Crystal, Symmetry, System, Theory, Remark, Isotropic ²⁷Al hyperfine coupling a [MHz], Axial ²⁷Al hyperfine coupling b (A∥ = a + 2b) [MHz]
wurtzite aluminum nitride, -, "Hf_Al, charge 0, spin 1/2, about Cs symmetry, nucleus: Al with 4 N at 1.87 to 1.90 Å, 5.33 Å from the atom with the most spin, mean of 2 alike", DD-PBE0 on HSE06 geometries, the isotropic part lacks core polarization, 24.5, 1.20
alpha-Al2O3, R-3c, "C on O's site next to F on O's site, charge 0, spin 1/2, about C1 symmetry, nucleus: Al with 5 O at 1.88 to 2.06 Å and 1 C at 1.90 Å, 1.9 Å from the atom with the most spin", PBEsol on HSE06 geometries, the isotropic part lacks core polarization, 8.45, 4.40